Calculated properties

formula & space group & system & functional & E(ε) − E(0) [meV atom⁻¹] & uniaxial stress (tension positive) [GPa] \\
\hline
Cd$_{4}$Hf$_{3}$SnO$_{12}$ & #2 & +3% uniaxial strain along [001], other dimensions held & PET-OMat-S (machine-learned potential) & 9.528 & 7.715 \\